{"compound": "Ti5Rh6Sn", "space_group": "Immm", "method": "DFT-r2SCAN", "field gradient Vzz (Sn) [×10²¹ V/m²]": 3.94, "field gradient's asymmetry (Sn)": 0.77}
{"compound": "monoclinic As2BCs2Rb", "space_group": "C2/c, no. 15", "method": "r2SCAN+rVV10", "field gradient Vzz (As) [×10²¹ V/m²]": -3.18, "field gradient's asymmetry (As)": 0.73, "quadrupole coupling size (As) [MHz]": 23.9, "highest NQR line (As) [MHz]": 13.0}
{"compound": "orthorhombic AsMnNb", "space_group": "Pnma, no. 62", "method": "DFT-r2SCAN", "log moment slope with log volume": 1.45, "hydrostatic bulk modulus [GPa]": 154}
{"compound": "tetragonal Ni2Sn2Th", "space_group": "P4/nmm, no. 129", "method": "DFT-HSE06", "calculated band gap [eV]": 0.00}
{"compound": "Hf2CuGa2", "space_group": "C2/m", "method": "DFT-r2SCAN", "interband ε2 (3 eV)": 11, "interband ε2 (5 eV)": 11}
{"compound": "monoclinic Hf6N3Zn", "space_group": "P2_1/m, no. 11", "method": "DFT-r2SCAN", "mean Bader charge (Zn) [e]": -1.48, "mean Bader charge (Hf) [e]": 1.23, "mean Bader charge (N) [e]": -1.97}
{"compound": "monoclinic LiS2Si", "space_group": "P2/m, no. 10", "method": "DFT-r2SCAN", "distance to the next valence band [eV]": 0.04}
{"compound": "tetragonal Au4Mg3", "space_group": "I4/mmm, no. 139", "method": "DFT-r2SCAN", "colour CIELAB (L*)": 92, "colour CIELAB (a*)": 1, "colour CIELAB (b*)": 0.00, "colour CIELAB (C*)": 1}
{"compound": "hexagonal Al2EuPd3", "space_group": "P6/mmm, no. 191", "method": "DFT-r2SCAN", "plasma frequency [eV]": 4.55, "rms Fermi velocity [×10⁵ m/s]": 5.67, "resistivity times mean free path [×10⁻¹⁶ Ω m²]": 16.9, "lowest plasma frequency [eV]": 2.53, "highest plasma frequency [eV]": 7.03, "resistivity times mean free path along best axis [×10⁻¹⁶ Ω m²]": 8.52}
{"compound": "monoclinic NiO6Pt2Rb2", "space_group": "C2/m, no. 12", "method": "r2SCAN+U", "mean spins with what they induce (Ni) [μB]": 2}
{"compound": "monoclinic C3Hf2Ta2", "space_group": "C2/m, no. 12", "method": "DFT-r2SCAN", "volume [Å³/atom]": 13.2}
{"compound": "tetragonal Ag4F6Ni", "space_group": "P4/mnc, no. 128", "method": "r2SCAN+U", "magnetic moment [μB/atom]": 0.18}